Calculated properties

compound; symmetry; system; functional; remark; surface energy γ [J m⁻²]
Ti₃B₃N; Cmcm, #63; (001) face, film thickness 4.5 Å; PBEsol; -; 3.56
V5Cr; Cmmm; (100) surface, 6.2 Å film; PET-OMat-S (machine-learned potential); -; 2.56
CsCaSbBr₆; P312, #149; (112̄0) face, film thickness 3.7 Å; HSE06; -; 0.15
Sr₂BiI; R3̄m, #166; (112̄0) face, film thickness 4.9 Å; PBEsol; -; 0.47
BaGd2PdO5; P4/mbm; (101) surface, 6.5 Å film; HSE06; doubtful: it includes the strain energy of another functional's geometry; 1.16
Ca2Au2PSb; P3m1; (11-20) surface, 4.4 Å film; PET-OMat-S (machine-learned potential); -; 0.54
barytocalcite BaCaC₂O₆; -; (010) face, film thickness 10.4 Å; r²SCAN+D3(BJ)-ATM; doubtful: it includes the strain energy of another functional's geometry; 0.94
RbLi₂SbBr₆; R3̄, #148; (112̄0) face, film thickness 10.3 Å; LDA; doubtful: it includes the strain energy of another functional's geometry; 0.22
AgCu₅; Amm2, #38; (110) face, film thickness 5.5 Å; r2SCAN; -; 1.54
MgCuAs; P6₃mc, #186; (101̄0) face, film thickness 14.2 Å; vdW-DF; doubtful: it includes the strain energy of another functional's geometry; 0.94
Sr₃MgIn₂; P4/mmm, #123; (110) face, film thickness 8.6 Å; r²SCAN+SOC; doubtful: it includes the strain energy of another functional's geometry; 0.59
BaCuSn₃; I4mm, #107; (100) face, film thickness 9.8 Å; MACE-MPA-0 (machine-learned potential); -; 0.43
CsRbHOCl; Cm, #8; (010) face, film thickness 10.8 Å; PBEsol; -; 0.35
TaCo₃; I4/mmm, #139; (100) face, film thickness 3.6 Å; SevenNet-0 (machine-learned potential); -; 2.40
LaPdSi; P6₃/mmc, #194; (112̄0) face, film thickness 6.3 Å; r2SCAN; -; 1.36
TiCoPtGa; I4̄m2, #119; (100) face, film thickness 7.7 Å; SCAN+rVV10; doubtful: it includes the strain energy of another functional's geometry; 2.71